First-principles data

BrFSn [P21/m, No. 11]
functional: r2SCAN+rVV10
mean spacing of neighbouring layers: 5.489 Å

Ca3O8V2 [C2/m, No. 12]
functional: vdW-DF3-opt2
remark: doubtful
mh* (harmonic average over directions): 2.273 m_e

Fe2Co3Pt5 [P4/mmm], (110) surface, 7.6 Å film
functional: HSE12
remark: doubtful: the cells may be in different spin or electronic states, so their differences needn't come from the stated change
net magnetic moment μ: 1.6 μB per atom

Cu4Ni4Zn(001) slab [I4/mmm, No. 139], 3.6 Å slab
functional: vdW-DF3-opt1
density of states within about 0.2 eV of the Fermi energy: 1.478 states/eV per atom